{"formula": "cubic molybdenum trioxide (MoO₃)", "sg": "P2₁3", "xc": "r²SCAN", "net magnetization [μ_B/atom]": 0.0}
{"formula": "orthorhombic silver sulfide (Ag₂S)", "sg": "P2₁2₁2₁", "xc": "HSE", "net magnetization [μ_B/atom]": 0.0}